Calculated properties

CoZnOS in P3m1, (0001) in-plane biaxial strain of -1.2% by PBE => magnetic moment 0.74 μB per atom